monoclinic Pt3Si, aluminum replacing silicon, substitution level 1/8; hybrid DFT (HSE06); substitution energy -0.6 eV
ZrHfSrBaO6 (P21, monoclinic), rubidium replacing barium, substitution level 1/4; DFT (r2SCAN); computed largest Eg near the Fermi energy 4.288 eV; computed energy of the lowest unoccupied state relative to the highest occupied state 0.000 eV